Simulation summary

compound & case & theory & remark & isotropic hyperfine coupling A_iso of the ⁷³Ge nucleus [MHz] & b(⁷³Ge) (hyperfine tensor with A∥ = a + 2b) [MHz] \\
\hline
zinc-blende SiGe & vacancy-P pair (V_Si–P_Ge), an ordered alloy, charge 0, spin 1/2, about Cs symmetry, nucleus: Ge with 3 Si at 2.41 to 2.50 Å, 3.64 Å from the atom with the most spin, mean of 2 alike & PBEsol on HSE06 geometries & rough, as it's sensitive to the k-mesh; the isotropic part lacks core polarization & -23.4 & -1.36 \\